Calculated properties

[r²SCAN] SrSc2O4 in Cmcm: electronic contribution to the dielectric constant = 4.20, ionic dielectric constant ε_ion = 16.6, n = 2.05, Δn = 0.045, electronic zero-frequency reflectivity R(0) = 0.119, optical polarizability = 10.8 Å³ per formula unit
[HSE06] NiInGaO4 in Imma: electronic contribution to the dielectric constant = 4.02, n = 2.00, Δn = 0.034, electronic zero-frequency reflectivity R(0) = 0.112, optical polarizability = 9.41 Å³ per formula unit